Calculated properties

With r2SCAN+U, we obtain for Cu3WO5 [Aem2] (remark: the magnetic order is undecided) a largest atomic moment of 0.60 μB, a magnetisation of 0.10 T and a lead of parallel spins over the best other order of 0.0 meV per magnetic atom.
Calculations on rhombohedral ZrTaMn$_3$Ni [R3m] with r2SCAN meta-GGA yield a volume of 15.1 Å³ per atom.
With r2SCAN meta-GGA, we obtain for monoclinic AuInHfF$_6$ [P2$_1$] a formation energy of -3.06 eV per atom.
Calculations on tetragonal KMgP [P4/nmm] with r2SCAN+rVV10 yield a formation energy of -0.82 eV per atom.
Calculations on TiIrP [P63mc] with r2SCAN meta-GGA yield a formation energy of -0.92 eV per atom.
With r2SCAN+rVV10, we obtain for triclinic FeNi$_2$Bi [P$\bar{1}$] (remark: the magnetic order is undecided) a largest atomic moment of 3.13 μB, a magnetisation of 0.74 T, a size of the spin polarisation at Fermi level of 49 % and a lead of parallel spins over the best other order of 0.0 meV per magnetic atom.
With r2SCAN meta-GGA, we obtain for β-Ti$_2$Se a shear modulus of 75 GPa and a Young's modulus of 189 GPa.
Calculations on tetragonal CoGa$_3$ [P4$_2$/mnm] with r2SCAN meta-GGA yield an energy given off on taking up solid S of 1.42 eV per S atom and a mass that the first step takes up as S of 12.0 %.